* 3C-GaP, phosphorus–gallium divacancy (V(P)–V(Ga)), charge +1, spin 1/2, about Cs symmetry, nucleus: P with 4 Ga at 2.36 to 2.38 Å, 3.84 Å from the atom with the most spin: r2SCAN on HSE06 geometries (remark: the isotropic part lacks core polarization) A_iso(³¹P) 38.1 MHz, ³¹P anisotropic hyperfine coupling constant b (A∥ = a + 2b) 16.4 MHz
* carbon-doped Si3Ge (P-4m2) containing 3.8×10²⁰ cm⁻³ of substitutional C_Ge (3.12% of that sublattice), ordered alloy, neutral dopants in a periodic supercell, undoped r2SCAN lattice parameters, without SOC: r²SCAN (remark: not checked against measurements) impurity potential seen by electrons 0.21 eV from EC at a crystal momentum transfer of 0.57 Å⁻¹ (rms matrix element × V_cell) 22 eV Å³
* hydroxylated m-ZrO2(-111) with 4.5 bridging OH/nm², tetrakis(dimethylamido)hafnium adsorbed on a full inhibitor layer of ethanol (bound by EtOH + OH* → C2H5O* + H2O; 4.5 per nm²), less one molecule per cell,, 1.33 nm² periodic slab, gas held at 10 Pa: transition-state theory on r2SCAN+rVV10 (remark: not checked against measurements; with estimated vibrations) base-10 logarithm of the equilibrium fractional coverage of the intact adsorbate at 250 °C, without reactions -7.8
* bare C54-TiSi2(001), dichlorobis(cyclopentadienyl)hafnium adsorbed, 1.57 nm² cell: r2SCAN+rVV10 (remark: not checked against measurements; the adsorbed molecule has a nearly broken bond; the slab has a lower form) energy of molecular adsorption, with negative values meaning bound -2.38 eV